Computed values

Q: What does HSE06-D3(BJ)//r2SCAN+rVV10 give for the reaction Al* + F* + CH4(g) → Al(CH3)* + HF(g) at a top Al atom (originally bonded to 6 F) on α-AlF3(01-12), six-coordinated site (lateral cell area of 1.92 nm²) (remark: not checked against measurements)?
A: The ΔE_rxn for the ligand-uptake step is 2.00 eV.

Task: estimate the HSE06-D3(BJ)//r2SCAN+rVV10 result for the reaction ZrH3* + F* + SiH4(g) → ZrH4* + SiH3F(g) at a top Zr atom (originally bonded to 6 F; already out on the surface, 6.4 Å from its lattice site) on fluorine-terminated m-ZrO2(-111) with a F surface density of 18.0 nm⁻² (1.33 nm² supercell with the surface rebuilt) (remark: not checked against measurements; includes a rearrangement of the surface; the surface has many rebuilt forms, and lower ones may exist; the surface is metastable, as it has a lower form).
Answer: ΔE_rxn for the ligand-uptake step 0.91 eV